According to r2SCAN+rVV10, K2N2Se in C2/c has a mean net atomic charge of K from Bader analysis of 0.81 e, a mean net atomic charge of N from Bader analysis of -0.11 e and a mean net atomic charge of Se from Bader analysis of -1.39 e.